We ran r²SCAN on Y,F-codoped polar orthorhombic HfO2 (Pca2₁) with Y on 3.12% of cation sites and F on 1.56% of anion sites (stress-free, Hf31YO63F SQS supercell, one configuration) (remark: not checked against measurements) and found that its lattice parameter a is 5.256 Å, its b-axis lattice parameter is 5.040 Å and its c-axis lattice parameter is 5.073 Å.
When the cleavage of the Si–Si bond in the Si cluster model SiH2(OH)-SiH3 by aqueous F⁻ (3 extra explicit H2O, [etchant] = 1 M, associative pathway) is calculated with ωB97M-V/C-PCM//B3LYP-D4 (remark: this method missed its lab check; the change with temperature is unreliable), the log10 of the Eyring rate constant per bond (s⁻¹) at 80 °C and 1 M etchant is 5.1.
When the aqueous conversion of [Cu(C5H7NO4)(H2O)3] (square pyramidal, doublet, ligand bound by 1 amine N and 1 carboxyl O) to [Cu(C5H7NO4)(H2O)] (square planar, doublet, ligand bound by 1 amine N and 2 carboxyl O) (balanced by liquid water; ligand, in any protonation state: L-glutamate) is calculated with r2SCAN-D4/SMD//B3LYP-D4 with no outer waters (remark: not checked against measurements), the standard free energy change ΔG° at 25 °C is 7.5 kJ mol⁻¹.
We ran transition-state theory on rev-vdW-DF2//r2SCAN+rVV10 on butanoic acid adsorbed on a-SiO2 with an OH site density of 4.1 sites/nm² (cell footprint 1.45 nm², gas pressure set to 10 Pa) (remark: not checked against measurements; one patch of a glass that a learned potential made; the slab has a lower form) and found that its log₁₀ of the equilibrium fractional surface coverage of the undissociated molecule at 250 °C, reactions excluded is -3.1.
We ran r2SCAN+rVV10 with HSE06 band edges on the Zr_In defect in AlAs4In3 (P-43m) (ordered alloy, under the most favorable growth conditions for the defect, Δμ_Zr = -2 eV and Δμ_In = 0 eV relative to the elemental phases) (remark: not checked against measurements) and found that its formation energy E_f of the defect with charge +1 for a Fermi level at the top of the valence band is 1.09 eV and its formation energy ΔEf with the Fermi level at the center of the bandgap is 1.61 eV.
When the F_i defect in GaInO4Zn (P2/m) (ordered-cation model, N↑ − N↓ equivalent to 3 μB at q = +2 and 2 μB at q = +1, q = +1 not in its lowest-energy configuration but a metastable one) is calculated with HSE06 + one-dimensional multiphonon theory (remark: the same atoms are lower as another defect; the carrier changes its orbital on the way; from an extrapolated curve; other routes probably dominate; such values missed their lab check badly, and real capture can be far faster), the electron-capture cross section of the +2 charge state at 300 K, direct multiphonon process is 8.6e-21 cm², the electron-capture cross section of the +2 charge state at 150 K, direct multiphonon process is 2.1e-22 cm², the electron-capture cross section of the +2 charge state at 450 K, direct multiphonon process is 1.1e-19 cm², the direct multiphonon electron capture coefficient at 300 K for the defect in charge state +2 is 2e-13 cm³/s and the Eσ for electron capture near 300 K, initial charge state q = +2 is 0.16 eV.
When the gas-phase reaction Sb(OEt)3 + HF → SbF(OEt)2 + EtOH is calculated with transition-state theory on r2SCAN-D4//PBE0-D3(BJ) (remark: not checked against measurements; the reactants first form a complex; the barrier from the reactants' complex may be much higher), the log10 of the effective first-order rate constant in s⁻¹ for 100 Pa of coreactant at 200 °C is 5.1, the log10 of the effective first-order rate constant in s⁻¹ for 100 Pa of coreactant at 300 °C is 4.5 and the log10 of the effective first-order rate constant in s⁻¹ for 100 Pa of coreactant at 400 °C is 4.2.
We ran DD-r2SCAN on the V_O defect in rutile O2Sn (ground-state configuration in each charge state) (remark: not checked against measurements) and found that its (+/2+) double donor level above the valence band is 2.99 eV, its pressure coefficient of ε(+2/+1) − EV is -2 meV/GPa and its pressure coefficient of the energy separation from the (+2/+1) level up to the CBM is 56 meV/GPa.